First-principles data

At the PBEsol level, orthorhombic Mo<sub>2</sub>IrCu<sub>2</sub>Pt<sub>3</sub> (Pmm2) shows a formation enthalpy of -0.12 eV/atom.
At the SevenNet-0 (machine-learned potential) level, cubic V<sub>6</sub>WSi (Pm-3) shows a formation enthalpy of -0.25 eV/atom.
According to PBEsol, orthorhombic Nb<sub>2</sub>Co<sub>2</sub>GeTi (Pmc2<sub>1</sub>) has a formation enthalpy of -0.25 eV/atom.
At the r²SCAN level, rhombohedral Sc<sub>2</sub>TlSe (R3m) shows a formation enthalpy of -1.04 eV/atom.
According to BEEF-vdW, hexagonal ordered La<sub>2</sub>In<sub>0.5</sub>Ga<sub>0.5</sub>N (P-6m2) has a formation enthalpy of -0.80 eV/atom.
According to MACE-MPA-0 (machine-learned potential), rhombohedral Sc<sub>3</sub>AlTe<sub>6</sub> (R-3) has a formation enthalpy of -1.01 eV/atom.
At the r²SCAN+rVV10 level, SrAu3Ni2 (P6/mmm) shows a formation enthalpy of -0.26 eV/atom.
At the rSCAN level, In4PAs3 (Amm2) shows a formation enthalpy of -0.38 eV/atom.